Simulation summary

HISS predicts that N on Ge's site with added H near the interface of GeO2 on Ge(001) (4.0 Å into the Ge from interface 1) (remark: one site in one model; not checked against measurements) has an E_bind of H (isolated-atom reference, positive = stable against loss of the atom), same charge 0 with and without the atom of 3.20 eV, an E_bind of H (isolated-atom reference, positive = stable against loss of the atom), same charge -1 with and without the atom of 2.57 eV, an E_bind (isolated H atom reference, E_F = E_VBM(Ge), > 0 if bound) of 3.20 eV, an energy gained on binding a free hydrogen atom when the Fermi level lies at germanium mid-gap of 2.99 eV and a binding energy referenced to a single H atom in vacuum (n-type limit with E_F at the Ge CBM, positive for exothermic binding) of 2.84 eV.
PBEsol on r2SCAN geometries gives a PKA on the Ga sublattice of InGaAs2 (CuAu-ordered zinc-blende lattice, recoiling atom coordinated by 4 As, 144-atom supercell at 0 K, launched roughly 3° away from [111] (5° from the nearest bonded neighbour), 0.2 Å impact parameter on the As atom 2.5 Å ahead, one trajectory, recoil energy 13.1 eV) (remark: not checked against measurements) an excess potential energy ΔE_pot over the pristine lattice at the trajectory's highest-energy snapshot of 9.04 eV.
r2SCAN predicts that a substitutional Ir impurity in Nb (remark: the same calculation in PBEsol missed its lab check) has a relaxation volume ΔV_rel of -5.8 Å³, a strain derivative of the formation energy under tensile biaxial strain in the (110) plane of 29 meV/% and a strain derivative of the defect formation energy under uniaxial tension along [100] of 19 meV/%.
rev-vdW-DF2 gives the band of the Hf-O stretch of OH bonded to Al and Hf (one mode per cell) at the reacting site after the step O-H* + AlMe3 → O-AlMe2* + CH4 on hydroxylated (-111) face of monoclinic-phase HfO2 with singly coordinated OH at 2.3 nm⁻² and bridging OH at 2.3 nm⁻² (computational cell 1.3 nm² in area) (remark: such values missed their lab check in r2SCAN+rVV10; the product may have lower forms; less sure, as it couples to atoms that were held) an ω_harm of 396 1/cm.
HSE06 (partly with r2SCAN force constants) + T-matrix and Boltzmann transport gives Mn on Zn's site in ZnInGaO4 [R3m] (ordered model, charge +1, 4 unpaired electrons, no free-carrier scattering, 1e20 defects/cm³) (remark: the same calculation in r2SCAN missed its lab check on dopants that give free carriers; the defect's scattering is probably a little low; leaves out scattering by the defect's spin or reorientation; the real, disordered material conducts heat much less well) a lattice thermal conductivity perpendicular to the c axis at room temperature of 25.0 W m-1 K-1 and a c-axis lattice thermal conductivity κ_L at room temperature of 16.8 W m-1 K-1.
DD-PBE0 on HSE06 geometries predicts that a Pd-on-Ti substitution in rutile TiO2 (charge +1, spin 1/2, about C1 symmetry, nucleus: Ti with 6 O at 1.89 to 2.04 Å, 4.57 Å from the atom with the most spin) (remark: not checked against measurements; a lower, rearranged state exists) has a quadrupole coupling constant eQV_zz/h for titanium-47 of -15.9 MHz.
LAK on r2SCAN geometries gives a Zn atom (bonded to 4 O; 3.10 Å from the defect) at interstitial H (charge -1; as a hydroxyl; nearest metals Ga at 2.4 Å, Zn at 2.4 Å, Zn at 2.8 Å, Zn at 3.0 Å and Zn at 3.1 Å) in amorphous Ga-Zn-O with Ga:Zn = 1:5 (remark: such values missed their lab check; a learned potential made the glass; metals trap two of the electrons, and in HSE06 such forms are almost never as stable as charge +1; includes a lasting rearrangement of the glass) a nuclear quadrupole coupling constant C_Q of ⁶⁷Zn of -21.6 MHz.
PBEsol on HSE06 geometries gives a defect pair of a N monovacancy and a Ga-on-Al substitution in AlN (charge 0, spin 1/2, about C1 symmetry, nucleus: Al with 3 N at 1.87 to 1.90 Å, 3.13 Å from the atom with the most spin) (remark: the isotropic part lacks core polarization) an a_iso(²⁷Al) of 133 MHz and an axial part b of the aluminum-27 hyperfine interaction (A∥ = A_iso + 2b) of 11.1 MHz.
DD-r2SCAN predicts that Ag on Mg's site in MgO [Fm-3m] (net spin 1 μB at charge 0 and 0 μB at charge -1) has a (0/-) defect level above the top of the valence band of 3.64 eV and a (0/-) defect level below the bottom of the conduction band of 4.98 eV.
RPBE on r2SCAN geometries predicts that Fe diffusion by exchange with a vacancy in TaSi2 [P6222] (substituting for Ta, as a complex with a vacant Ta site) has a m_Fe, lowest-energy state of 0 Bohr magnetons.
transition-state theory on r2SCAN+rVV10 gives the ligand transfer Cl* + Hdmae → dmae* + HCl (dmae = 2-dimethylaminoethoxide), which hands dmae to a top Mg atom (originally bonded to 5 Cl) on MgCl2(10-14) surface (periodic surface cell, 1.56 nm² in area) (remark: this method missed its lab check on barriers; a lower path may exist) a common logarithm of the elementary-step rate constant in s⁻¹ at 150 °C, referenced to the adsorbed state of -1.9, a common logarithm of the elementary-step rate constant in s⁻¹ at 250 °C, referenced to the adsorbed state of 0.9 and a common logarithm of the elementary-step rate constant in s⁻¹ at 350 °C, referenced to the adsorbed state of 2.8.
RPBE//r2SCAN+rVV10 predicts that a neutral Pb atom on Si's site in bare Si(001)-(2×1) surface, biaxial strain +3.0% (slab model with a 2.51 nm² lateral cell) (remark: r2SCAN+rVV10 missed its lab check) has a layer-9-to-layer-6 segregation energy, negative values favour segregation of -0.03 eV.